| formula | symmetry | system | theory | remark | result |
|---|---|---|---|---|---|
| silicon (Si) | - | N_Si–Oᵢ pair, charge +1, Cs symmetry, local vibrational mode: the 2nd highest of 3 | DFT (r2SCAN) | - | isotope shift of the harmonic wavenumber (¹⁸O in place of ¹⁶O at the defect's O) -3.4 cm-1; isotope shift of the harmonic wavenumber (¹⁵N in place of ¹⁴N at the defect's N) -2.7 cm-1 |
| monoclinic hafnium dioxide | P2₁/c, #14 | Si_Hf–Nᵢ pair, charge +3, C1 symmetry, local vibrational mode: the 4th highest of 4 | DFT (r2SCAN) | its lab check passed, but had no case like this; may lie within the host's longitudinal optical band | isotope shift of the harmonic wavenumber (¹⁵N in place of ¹⁴N at the defect's N) -1.7 cm-1 |